With DFT (PBEsol), we obtain for Al4Sb3Se (Cmmm) (on the lattice of Sc4Sb3Se) a density of states N(E) averaged over approximately E_F ± 0.2 eV of 0.445 states/eV per atom. Calculations on ZnPbTi4N2 (No. 187) with rVV10 yield a V/N of 14.5 Å³/atom. With DFT (r2SCAN), we obtain for In2Al4As5Bi (No. 156) a C33 of 135.2 GPa, a C44 of 27.91 GPa, a polycrystalline Poisson's ratio ν (Hill average) of 0.268, a speed of sound (longitudinal, polycrystalline) of 4.714 km/s, a shear sound speed (polycrystalline) of 2.655 km/s and a Debye temperature derived from elastic moduli of 296.5 K. Calculations on Pb2SnSiSb4 (I-4) (at 3 GPa) with hybrid DFT (HSE06) yield a calculated band gap of 0.00 eV.